film of cubic SrTiO$_{3}$(110) on cubic KMgF$_{3}$(110), lattice match 2 | r²SCAN+rVV10 | W$_{sep}$ 2.21 J/m^2 | shortest interatomic distance across the interface 2.01 Å | interface dipole potential -0.0473 eV
Fm-3m Pt(111) on P4/mmm PdHg(110), fit 2 | r²SCAN+rVV10 | W$_{sep}$ 2.92 J/m^2 | shortest interatomic distance across the interface 2.62 Å | work function difference (Pt minus PdHg) 1.22 eV
Im-3m Ta(100) on Fm-3m MnS(100) | r²SCAN+rVV10 with HSE06 band edges (remark: this method failed a lab check: a barrier's change between two metals on one substrate) | Schottky barrier to the conduction band 1.19 eV | Schottky barrier to the valence band 1.63 eV
orthorhombic InVO$_{4}$(010) on top of hexagonal WSe$_{2}$(0001) | r²SCAN+rVV10 with HSE06 band edges | barrier height for holes going from InVO$_{4}$ to WSe$_{2}$ -4.19 eV | barrier height for electrons going from WSe$_{2}$ to InVO$_{4}$ -0.956 eV
film of cubic Na(111) on hexagonal YCu$_{5}$(0001) | r²SCAN+rVV10 | W$_{sep}$ 1.33 J/m^2 | shortest interatomic distance across the interface 2.72 Å | work function difference (Na minus YCu$_{5}$) -1.98 eV
trigonal GaPO$_{4}$(0001) on top of hexagonal BN(0001) | r²SCAN+rVV10 with HSE06 band edges | barrier height for holes going from GaPO$_{4}$ to BN -2.14 eV | barrier height for electrons going from BN to GaPO$_{4}$ -0.946 eV
Im-3m Ta(111) on Fm-3m Cs2SnCl6(111), fit 3 | r²SCAN+rVV10 with HSE06 band edges (remark: this method failed a lab check: a barrier's change between two metals on one substrate) | Schottky barrier to the conduction band -0.0768 eV | Schottky barrier to the valence band 4.00 eV
Fm-3m K2Se(110) on Pm-3m BaZrO3(110) | r²SCAN+rVV10 | W$_{sep}$ 0.913 J/m^2 | shortest interatomic distance across the interface 2.51 Å | interface dipole potential -1.35 eV
LaOBr/MoTe$_{2}$ vdW heterojunction | r²SCAN+rVV10 with HSE06 band edges | barrier height for electrons going from MoTe$_{2}$ to LaOBr 1.31 eV
film of cubic AlSb(110) on orthorhombic Si$_{2}$CN$_{4}$(100) | r²SCAN+rVV10 | W$_{sep}$ 0.969 J/m^2 | shortest interatomic distance across the interface 1.85 Å | interface dipole potential -1.02 eV
hexagonal Zr$_{2}$InN(10$\bar{1}$0) on orthorhombic AlGaN$_{2}$(010) [wurtzite (10-10)] | r²SCAN+rVV10 with HSE06 band edges (remark: this method failed a lab check: a barrier's change between two metals on one substrate) | Schottky barrier to the conduction band 1.86 eV | Schottky barrier to the valence band 2.53 eV
cubic K$_{3}$OI(100) on top of cubic Rb$_{3}$AuO(100) | r²SCAN+rVV10 with HSE06 band edges | barrier height for holes going from K$_{3}$OI to Rb$_{3}$AuO 0.0505 eV | barrier height for electrons going from Rb$_{3}$AuO to K$_{3}$OI 1.43 eV